Computed values

clean copper (111) surface, ordered monolayer of the thiol C12H26S (R-SH → RS* + ½ H2, R = dodecyl), 5.21 × 10¹⁴ molecules/cm², 2 per cell
functional: rev-vdW-DF2
remark: not checked against measurements; without the metal adatoms that real thiolates bind
grafting energy per molecule from the vapour onto the ungrafted surface (favourable when negative): -2.05 eV
area-normalised energy of reaction between the uncoated substrate and the vapour (negative when exothermic): -10.6 eV/nm²